DFT results

- Zn4Na3F12 (No. 204): r2SCAN states at the Fermi level per eV per atom of its element (Zn 3d) 0.45, states at the Fermi level per eV per atom of its element (F 2p) 0.25
- ZnEu2BaO5 (No. 62): r2SCAN electrons per atom (filled shells, Zn 3d) 9.9, band centre from the valence band top (filled shells, Zn 3d) -5.38 eV, electrons per atom (filled shells, O 2p) 5.0, band centre from the valence band top (filled shells, O 2p) -2.25 eV
- Cu3Zr3O (No. 227): r2SCAN field gradient Vzz (Zr) -4.82 ×10²¹ V/m², field gradient's asymmetry (Zr) 0.04, quadrupole coupling size (Zr) 20.5 MHz, highest NQR line (Zr) 6.15 MHz, field gradient Vzz (O) -1.81 ×10²¹ V/m², field gradient's asymmetry (O) 0.00
- SnAl5Ca5 (No. 187): r2SCAN interband ε2 (0.5 eV) 31, interband ε2 (0.75 eV) 31, interband ε2 (1 eV) 32, interband ε2 (1.25 eV) 30, interband ε2 (1.5 eV) 25, interband ε2 (2 eV) 22
- C22H30CdCl2N10O6S2 (No. 2): r²SCAN+rVV10 electrons per atom (filled shells, Cd 4d) 10, band centre from the valence band top (filled shells, Cd 4d) -6.77 eV, electrons per atom (filled shells, C 2p) 2.7, band centre from the valence band top (filled shells, C 2p) -5.23 eV, electrons per atom (filled shells, O 2p) 4.5, band centre from the valence band top (filled shells, O 2p) -3.66 eV
- vanadium(IV) sulfate (No. 12): r²SCAN+U+rVV10 Curie Weiss temperature -0.18 K
- ZnRhNb2 (No. 123): r2SCAN permittivity at 633 nm (ε1) -15, permittivity at 633 nm (ε2) 21
- Zr5Cu4Zn (P4/mmm): r2SCAN mean Bader basin volume (Zr) 16.0 Å³, mean Bader basin volume (Cu) 18.9 Å³, mean Bader basin volume (Zn) 19.5 Å³
- CuRhLa (No. 187): r2SCAN reflectance (450 nm) 53 %, reflectance (550 nm) 58 %, reflectance (633 nm) 57 %, reflectance (650 nm) 57 %
- AuBiOSe (No. 4): r2SCAN volume 23 Å³ per atom
- Na3Li2PuO6 (C2/m): r2SCAN hole mass (at 13° from [10−1]) 1.9 m_e, hole mass (at 10° from [101]) 6.2 m_e, hole mass (along b) 8.2 m_e
- PtAg2Au (R-3m): r2SCAN (remark: metallic, and in good metals electrons carry most of the heat) bulk over shear modulus 3.65, longitudinal sound speed 3.72 km/s, transverse sound speed 1.67 km/s, mean sound speed 1.88 km/s, Debye temperature 219 K, minimum lattice thermal conductivity 0.60 W/(m K)